Calculated properties

Within PBE+D3(BJ), HfZrS4 (space group P-3m1) (+2.4% biaxial strain in the (0001) plane) is found to have a lattice constant a of 3.703 Å, a lattice constant c of 22.71 Å, a density of 4.900 g/cm³, a mean distance to the nearest neighbour of 2.565 Å, a shortest distance from Zr to its first shell of neighbours of 2.571 Å and a longest distance from Zr to its first shell of neighbours of 2.571 Å.